At the r2SCAN meta-GGA level, KZnSb (space group P-6m2, #187) (remark: the crystal is unstable) shows a decomposition energy for release of solid Sb of 0.96 eV per Sb atom.
At the r2SCAN+rVV10 level, half-Heusler LiMgSb (space group F-43m) shows a decomposition energy for release of solid Sb of 1.62 eV per Sb atom.
At the r2SCAN meta-GGA level, half-Heusler TiCoSb shows a decomposition energy for release of solid Sb of 1.16 eV per Sb atom.